Q: What does PBE+D3(BJ) give for a phosphorus substitutional on sulfur (site 5 of 5) in trigonal Mo4S5Se3 (space group P3m1) (1 in 15)?
A: The substitution energy is 1.54 eV.

Q: What does GGA-PBEsol give for Ga substituting for Cd in spinel CdAl2O4 (space group Fd-3m) (1 in 8) (remark: doubtful: it includes the strain energy of another functional's geometry)?
A: The substitution energy is -0.43 eV.

Q: What does MACE-MPA-0 (machine-learned potential) give for a cobalt substitutional on ruthenium in half-Heusler TaRuSb (1 in 8)?
A: The substitution energy is 0.57 eV.

Q: What does PET-OMAD-S (machine-learned potential) give for an aluminum substitutional on zinc in kesterite-type Cu2ZnGeTe4 (1 in 5)?
A: The substitution energy is 0.08 eV.

Task: estimate the SevenNet-0 (machine-learned potential) result for a phosphorus substitutional on oxygen in rutile-type IrO2 (1 in 16).
Answer: substitution energy 3.40 eV

Task: estimate the rev-vdW-DF2 result for Cr substituting for Pt in TaPtSe4 (space group P-3m1) (1 in 4).
Answer: substitution energy -0.15 eV

Q: What does GGA-PBEsol give for a gallium substitutional on zinc in rhombohedral Zn3Al2S6 (space group R3) (1 in 9)?
A: The substitution energy is 1.55 eV.

Task: estimate the SCAN result for an yttrium substitutional on hafnium (site 1 of 2) in orthorhombic Hf3ZrO8 (space group Pmm2) (1 in 6) (remark: doubtful: it includes the strain energy of another functional's geometry).
Answer: substitution energy 2.68 eV

Task: estimate the PET-OMat-S (machine-learned potential) result for a gallium substitutional on lithium in tetragonal NiCu2Li (space group P4/mmm) (1 in 8).
Answer: substitution energy -0.81 eV

Q: What does r2SCAN+rVV10 give for Pb substituting for In in a sheet of InGaSe2 (1 in 9) (remark: doubtful: it includes the strain energy of another functional's geometry)?
A: The substitution energy is 1.63 eV.

Q: What does WC give for Pt substituting for Ir in IrCo3Si4 (space group R3) (1 in 4) (remark: doubtful: it includes the strain energy of another functional's geometry)?
A: The substitution energy is 0.47 eV.

Task: estimate the r2SCAN+D3(BJ) result for silicon on a lattice site in cubic diamond (C) (1 in 32) (remark: doubtful: it includes the strain energy of another functional's geometry).
Answer: substitution energy 3.70 eV

Task: estimate the GGA-PBEsol result for a gallium substitutional on zinc in trigonal Mg3Zn2CdO6 (space group P31m) (1 in 6).
Answer: substitution energy -0.52 eV

Q: What does MACE-MPA-0 (machine-learned potential) give for yttrium on a lattice site in body-centered cubic Li (1 in 54)?
A: The substitution energy is 0.69 eV.

Q: What does LAK give for an indium substitutional on silicon in trigonal C3Si (space group P3m1) (1 in 9) (remark: doubtful: it includes the strain energy of another functional's geometry)?
A: The substitution energy is 6.47 eV.

Q: What does MACE-MPA-0 (machine-learned potential) give for a chlorine substitutional on sulfur in cubic Mg4Se3S (space group Pm-3m) (1 in 4)?
A: The substitution energy is -0.05 eV.